Simulation summary

| Crystal | Space group | Method | Volume [Å³/atom] |
|---|---|---|---|
| Cu₃Se₂S | Cc | r2SCAN | 19 |